Calculated properties

Task: estimate the DFT (LDA) result for rhombohedral Li2BiNbO6 in R-3.
Answer: enthalpy of formation -2.24 eV per atom

Q: What does SevenNet-l3i5 (machine-learned potential) give for orthorhombic Ru2CoNi3Al6 in Cmmm?
A: The enthalpy of formation is -0.70 eV per atom.

Task: estimate the SevenNet-0 (machine-learned potential) result for monoclinic Li2TaNbO6 in C2.
Answer: enthalpy of formation -2.57 eV per atom

Q: What does r2SCAN+D3(BJ) give for monoclinic Hf2SnS6 in C2/m?
A: The enthalpy of formation is -1.42 eV per atom.

Q: What does DFT-PBE give for tetragonal Ca3BN3 in P4/mmm (remark: doubtful: it includes the strain energy of another functional's geometry)?
A: The enthalpy of formation is -1.27 eV per atom.

Q: What does DFT-PBEsol give for monoclinic InGa4Al3Sb8 in Pm?
A: The enthalpy of formation is -0.11 eV per atom.

Task: estimate the DFT-PBEsol result for tetragonal Rb2FBr in P4/mbm (remark: doubtful: it includes the strain energy of another functional's geometry).
Answer: enthalpy of formation -2.19 eV per atom

Task: estimate the DFT-PBEsol result for ZnRh2O4 in Fd-3m (remark: doubtful).
Answer: enthalpy of formation -1.01 eV per atom

Q: What does r2SCAN+D3(BJ) give for monoclinic Ge5SiAsP5 in Cm?
A: The enthalpy of formation is -0.05 eV per atom.

Q: What does DFT-PBEsol give for orthorhombic ordered Sc0.5Al0.5N in Pna2_1?
A: The enthalpy of formation is -1.59 eV per atom.

Q: What does DFT-PBEsol give for CrFeTe2 in P-3m1?
A: The enthalpy of formation is 0.06 eV per atom.

Task: estimate the DFT (LDA) result for monoclinic ZrSnSe4 in P2/m (remark: doubtful: it includes the strain energy of another functional's geometry).
Answer: enthalpy of formation -0.77 eV per atom